Computed values

With r²SCAN, we obtain for GaNaSe2 (space group #140) an average ε∞ of 5.817, a n_avg (long-wavelength limit, mean over directions) of 2.412 and a birefringence (ne − no) of 0.346.

With r²SCAN-L, we obtain for In2Zr6N (space group #225) a N(E) within ~0.2 eV of EF of 1.200 states/eV per atom.

With r²SCAN, we obtain for Sb3Al2N5 (space group #119) (on the lattice of In3Al2N5) an average nearest-neighbour interatomic distance of 1.980 Å and a ⟨d⟩ from the Sb site to its 4 NNs of 2.199 Å.

With GGA-PBEsol, we obtain for ordered SnS0.25Se0.75 (space group #47) (remark: without LO-TO splitting) a highest optical phonon frequency at Γ of 171 cm⁻¹.